formula	system	theory	remark	Bader effective charge of the reacting Al atom at the reaction's saddle point [e]	Bader effective charge of the reacting O atom at the reaction's saddle point [e]	Bader effective charge of the reacting F atom at the reaction's saddle point [e]	Bader effective charge of the reacting H atom at the reaction's saddle point [e]
a-Al₂O₃ with 7.2 F atoms/nm²	etch step *AlF2 + HF(g) → *AlF2-F + H (on 1 O) (HF splitting its H-F bond), one Al at the site, starting with bonds of 1.65 and 1.72 Å to F and of 1.79 and 1.82 Å to O, simulation cell of 1.11 nm²	r2SCAN+rVV10	one patch of a glass that a learned potential made; one site of one small amorphous model; the surface is metastable, as it has a lower form; charges from the smooth valence density	2.52	-1.59	-0.80	0.70